Crystal, Symmetry, System, Method, Remark, Result
SnCsCl3, #140, at the lattice parameters of CsSnBr3, DFT (LDA), without LO-TO splitting, maximum zone-center phonon frequency (no LO-TO splitting) 208 cm^-1
CdZn2Te3, Cmc21, -, DFT-PBEsol, -, computed E_gap 0.97 eV
ZnPdLa2As2O2, #115, biaxially strained by +1.6% in the (110) plane, MACE-MPA-0 (machine-learned potential), without LO-TO splitting, maximum zone-center phonon frequency (no LO-TO splitting) 408 cm^-1
Ti2N2O, #69, -, DFT-PBEsol, doubtful: it relaxed to a cell whose proportions differ from the given one's by over 8%, static dielectric constant κ 32.8
NaLiTeO4, I-4, -, B3LYP, -, min. optical phonon freq. at Γ (imag. as negative) 143.7 cm^-1
Be4SiC3N8, #5, -, mBJ, -, effective mass of electrons 1.31 m0
Mo3S3Se2Te, #8, biaxially strained by -1.5% in the (001) plane, rVV10, -, mean atomic volume 20.4 Å^3/atom
TiZrLa2Ge2, #71, -, DFT-PBEsol, -, computed E_gap 0.00 eV
Ba3SrZn2As2Sb2, Pm, -, hybrid DFT (HSE06), -, mean atomic volume 34.5 Å^3/atom
Al6Os3Ti2Hf, #44, -, PET-OMat-S (machine-learned potential), -, incompressibility 170 GPa
SnHg2GeAs4, #121, -, DFT-PBEsol, -, heat of formation 0.05 eV per atom
Pd7Ti, #225, -, PBEsol+SOC, -, N(E) within ~0.2 eV of EF 1.121 states/eV per atom
InLaAg2Si, #107, -, DFT-PBEsol, -, "C33 114.2 GPa; C44 49.76 GPa; orientationally averaged unscreened plasma frequency 4.697 eV; basal-plane Drude plasma energy ħω_p 4.273 eV; ħω_p,c 5.447 eV; direction-averaged ρλ 15.94 10⁻¹⁶ Ω m²"
Zn4Cu2Fe, #139, -, DFT-PBEsol, -, magnetization M 0.30 μB/atom
Zn3MgS3Te, #156, -, DFT-PBEsol, -, mean atomic volume 22.1 Å^3/atom
CsCl2, C2/m, -, DFT (r2SCAN), -, min. optical phonon freq. at Γ (imag. as negative) 21.39 cm^-1